Simulation summary

Cs3ScF6 [Fm-3m]
functional: HSE06
enthalpy of formation: -3.41 eV/atom

Sc3Ru2Pt [P-3m1, trigonal], neutral platinum vacancy defect, 36-atom cell
functional: r2SCAN
mean outward NN displacement Δr around the defect: -0.054 angstrom
maximum displacement of a host atom from its unrelaxed position: 0.076 angstrom